At the HSE06 on r2SCAN+rVV10 geometries level, a 6-layer stack of BN in Ab Bc Ca Bc Ca Ab stacking (sites lettered from the bottom, anions in capitals) (remark: not checked against measurements) shows a share of the conduction band minimum on layer 5 from the bottom of 34 % and a share of the conduction band minimum on layer 6 from the bottom of 28 %.